* NaInS2(10-14) (R-3m) on CaTiO3(010) (Pnma): r2SCAN+rVV10 with HSE06 band edges valence band step from CaTiO3 to NaInS2 1.21 eV, conduction band step from CaTiO3 to NaInS2 0.0884 eV
* Zn2SnO4(010) (Imma) [spinel (110)] on MgO(100) (Fm-3m): r2SCAN+rVV10 with HSE06 band edges valence band step from MgO to Zn2SnO4 0.686 eV, conduction band step from MgO to Zn2SnO4 -3.19 eV